DFT results

chromium oxide trifluoride in No. 76, Va_O^× center, calculated in a cell of 40 atoms; HLE16; net spin moment of the cell 9.985 μB; largest spin moment on one atom 3.126 μB
GaTaOCl4 in No. 5, two-dimensional (2D) nanosheet, 2L; HISS+SOC; ionization potential 7.85 eV